First-principles data

r2SCAN+rVV10 gives a surface C atom (bonded to 3 H, and to Mo of the adsorbate; 1.0 Å below the adsorbate-free surface's top heavy atom) beside reacted MoF6 (split into CH3F5Mo (with CH3 from the slab, with no bond to the surface) and F (on Si)) on amorphous SiO2 with 2.1 OSiMe3 and 2.1 OH per nm² (θ = 0.69 nm⁻²) (remark: one small patch, and a learned potential made the glass; the surface is metastable, as it has a lower form; other products may be lower) a shortest C–H bond length of 1.08 angstrom, a maximum C–H bond length of 1.09 angstrom and a d(C–Mo_ads) of 2.13 angstrom.

r2SCAN+rVV10 predicts that a C atom (in C4H11OSi; bonded to 2 H, O and C) of reacted SiMe3(OEt) (split into C4H11OSi (on Ru) and CH3 (on Ru)) on bare Ru(0001) surface (θ = 0.99 nm⁻²) (remark: other products may be lower) has a shortest C–H bond length of 1.10 angstrom, a maximum C–H bond length of 1.14 angstrom, a r(C-O) of 1.39 angstrom, a d(C–C) of 1.51 angstrom and a z − z(top heavy atom of the adsorbate-free surface) of 3.0 angstrom.